First-principles data

Compound  Symmetry  Theory  Total magnetic moment per atom [μB per atom]
Na2ZnIn3  Cm  r2SCAN  0.00